First-principles data

Crystal	Symmetry	Method	Mean interband ε2 from 800 to 2500 nm
Sc2Si	P-62m	r²SCAN	16